Calculated properties

Pt$_{3}$PdW$_{2}$ in Pmm2 / r²SCAN / C$_{11}$: 514 GPa / C$_{12}$: 245 GPa / C$_{13}$: 139 GPa / C$_{22}$: 443 GPa / C$_{23}$: 235 GPa / C$_{33}$: 529 GPa
CrP$_{2}$Se$_{6}$ in R3 / r²SCAN+rVV10 / C$_{15}$: 2.3 GPa
Ti5RhGa2 in I4/mmm / r²SCAN / C$_{11}$: 213 GPa / C$_{12}$: 99.1 GPa / C$_{13}$: 114 GPa / C$_{33}$: 167 GPa / C$_{44}$: 76.0 GPa / C$_{66}$: 47.2 GPa
VCa$_{2}$SrF$_{8}$ in P2/m / r²SCAN+U / C$_{44}$: 35.3 GPa / C$_{55}$: 29.6 GPa / C$_{66}$: 48.4 GPa / C$_{15}$: -5.5 GPa / C$_{25}$: 1.4 GPa / C$_{35}$: -0.1 GPa